{"compound": "KTlBi2S4", "space_group": "P2/m, monoclinic", "method": "r2SCAN+rVV10", "mass density [g cm⁻³]": 6.12, "decomposition energy ΔEd (compound minus competing phases) [meV per atom]": -1, "energy of cohesion [eV/atom]": 3.31}